When Ga₂CuRh (space group Cmme, no. 67) is calculated with DFT (r2SCAN), the permittivity at 633 nm (ε1) is 6.9 and the permittivity at 633 nm (ε2) is 28.
We ran DFT (r2SCAN) on Mg₂SrH₆ (space group P4/mmm, no. 123) and found that its energy of formation is -0.41 eV per atom.
When Ca2FePt3Ge4 (space group P-4m2) is calculated with DFT (r2SCAN), the sizes of spin moments (with spin-orbit coupling, Fe) is 2.84 μB.
We ran DFT (r2SCAN) on Rh₄FeGe₂ (space group R3̄m, no. 166) and found that its mean interband ε2 from 800 to 2500 nm is 27.